Computed values

crystal; space group; system; functional; calculated Eg [eV]
trigonal SrPb2Te3 (strontium lead telluride); P-3m1; -; r2SCAN+rVV10; 1.52
hexagonal V-Sn compound VSn; P6/mmm; -2% biaxial strain in the (10-10) plane; r²SCAN; 0.00